Simulation summary

r²SCAN predicts that orthorhombic Hf₂KO₆Sc (Amm2, orthorhombic) (under 5 GPa pressure) has a maximum first-shell Sc–neighbour separation r_max of 1.976 angstrom and a volume change of -3.031 %.

GW (G₀W₀@PBE) gives SnTeO4 (Cmmm) a computed direct band gap of 2.390 eV.

r²SCAN gives trigonal C₅Si₃Ti₂ (P3m1, trigonal) (under 4 GPa pressure) a direction-averaged hole mass mh (harmonic mean) of 1.469 mₑ.

rVV10 predicts that AuCu2Sn (F-43m) has a volume per atom of 17.2 A^3/atom.